Calculated properties

Calculations on fischesserite (Ag₃AuSe₂) with DFT-r2SCAN yield an electron-phonon contribution to the band gap temperature coefficient at 300 K (fixed lattice) of -0.17 meV/K, a zero-point vibrational correction to the bandgap without lattice expansion of -30 meV and an explicit electron-phonon contribution to the Eg shift at 300 K (zero-point plus thermal) of -69 meV.

With DFT-r2SCAN, we obtain for BaSi₂As₂ (space group P4₂mc, no. 105) a dE_g/dT at 300 K of -0.08 meV/K, a zero-point renormalisation (ZPR) of Eg of -33 meV, a band gap renormalization at 300 K of -42 meV, a ΔEg (0 K → 300 K) of -9 meV and a mean ε∞ of 10.80.

With DFT-r2SCAN, we obtain for InAl3As4 (space group P-43m) a slope of Eg(T) at 300 K from lattice expansion alone of -0.07 meV/K, a band gap shift due to zero-point lattice expansion of -24 meV and an implicit (lattice dilation) shift of Eg at 300 K from its static-lattice value of -30 meV.

With DFT-r2SCAN, we obtain for Mg₂SeS (space group R-3m, no. 166) a slope of Eg(T) at 300 K from lattice expansion alone of -0.08 meV/K, a band gap shift due to zero-point lattice expansion of -12 meV and an implicit (lattice dilation) shift of Eg at 300 K from its static-lattice value of -27 meV.

With DFT-r2SCAN, we obtain for SnGe₃O₈ (space group Immm, no. 71) a slope of Eg(T) at 300 K from lattice expansion alone of -0.19 meV/K, a band gap shift due to zero-point lattice expansion of -95 meV and an implicit (lattice dilation) shift of Eg at 300 K from its static-lattice value of -122 meV.

Calculations on SrZrN₂ (space group R-3m, no. 166) with DFT-r2SCAN yield an electron-phonon contribution to the band gap temperature coefficient at 300 K (fixed lattice) of 0.72 meV/K, a zero-point vibrational correction to the bandgap without lattice expansion of -76 meV and an explicit electron-phonon contribution to the Eg shift at 300 K (zero-point plus thermal) of 112 meV.